## V₃B₂ (P4/mbm), +1.6% biaxial strain in the (001) plane
HSE06 hybrid DFT results
calculated bandgap: 0.00 eV
measured: unstrained V3B2 (P4/mbm): band gap 0 eV (metallic, no gap)

## VCr₂CdO₆ (R3), +2% uniaxial strain along [11-20]
r2SCAN meta-GGA results
c lattice constant: 13.70 Å
density ρ: 5.754 g/cm3
maximum first-shell bond length around oxygen: 2.158 Å
⟨ε⊥⟩: -0.650 %

## ordered BiTeI₀.₅Cl₀.₅ (P3m1)
GLLB-SC results
hole eff. mass (directional harmonic avg.): 1.102 m0

## InYCl₆ (C2/m)
rev-vdW-DF2 results
formation enthalpy: -1.85 eV atom⁻¹